| Formula | Space group | experiment | Method | Computed electronic band gap [eV] |
|---|---|---|---|---|
| C16H8Fe3N2O8S2 | P-1 | - | r²SCAN+rVV10 | 1.35 |
| orthorhombic SnBaS2 | Pmc21 | SnBaS2 (monoclinic, P21/c): band gap = 2.4 eV | hybrid DFT (HSE06) | 1.17 |
| cubic GaRhMnNb | F-43m | - | hybrid DFT (HSE06) | 0.00 |
| Y3RuB7 | Cmcm | - | DFT (r2SCAN) | 0.00 |